Computed values

[DFT (PBEsol)] PbLaAlO₄ (#107): electron effective mass m* = 0.56 m₀
[DFT (PBEsol)] O3-NaRhO₂ (#166), (0001) biaxial strain, ε = +3%: electron effective mass m* = 0.95 m₀
[DFT (PBE)] Cd6ZnSTe6 (Cm), +0.5% biaxial strain in the (100) plane: electron effective mass m* = 0.07 m₀
[AM05] ZnSiO3 (C2/m), -0.75% uniaxial strain along [010]: electron effective mass m* = 0.34 m₀